Crystal & Case & Functional & Remark & Change in the ferromagnetic slab's spin moment on coating [μB per molecule] \\
\hline
pristine (0001) facet of Co & ordered monolayer of the phosphonic acid C11H25O4P (R-PO(OH)2 → RPO3H* + ½ H2, R = 11-hydroxyundecyl), 3.17 molecules/nm², 1 per cell & r²SCAN+rVV10 on rev-vdW-DF2 geometries & not checked against measurements; uncertain by about 0.2 μB & 0.4 \\